DFT results

When a Cd_Si center in beta-trisilicon tetranitride (q = -2) is calculated with r2SCAN meta-GGA, the on-site force constant of Cd (softest direction) is 14.6 eV/Å², the on-site force constant of Cd (intermediate direction) is 17.2 eV/Å² and the on-site force constant of Cd (stiffest direction) is 22.0 eV/Å².